Calculated properties

Calculations on a surface Hf atom (bonded to 3 O and 4 F, and to I of the adsorbate; 1.9 Å below the adsorbate-free surface's top heavy atom) beside reacted HfI4 (split into HfI3 (on F) and I (on Hf)) on F-terminated m-HfO2(-111) (18.3 F nm⁻²) (adsorbate coverage of 0.76 per nm²) with PBEsol ΔSCF on r²SCAN+rVV10 geometries (remark: its lab check passed, but had no case like this; the surface is metastable, as it has a lower form; other products may be lower; less sure, as electrons probably drifted into a level that the hole pulls down; less sure for a transition metal in a compound) yield a Hf 4f7/2 chemical shift referenced to the substrate's own Hf 4f7/2 line of 0.39 eV.